{"formula": "ordered CdI1.5Cl0.5", "sg": "R-3m", "case": "freestanding sheet, 1 ML", "xc": "r2SCAN+D3(BJ)", "VBM depth below vacuum [eV]": 6.6}
{"formula": "ZrWN2(11-20) surface", "sg": "P-6m2", "case": "3.7 Å thin film", "xc": "DFT (r2SCAN)", "remark": "doubtful: it includes the strain energy of another functional's geometry", "surface energy [J m⁻²]": 1.4}
{"formula": "Ti2NbN3(001) surface", "sg": "Immm", "case": "9.1 Å thin film", "xc": "DFT-PBE", "E_vac − EF [eV]": 3.4}
{"formula": "TiMo2VTe8", "sg": "Pm", "case": "freestanding sheet, 1 ML", "xc": "DFT (LDA)", "remark": "doubtful", "E_vac − EF [eV]": 5.0}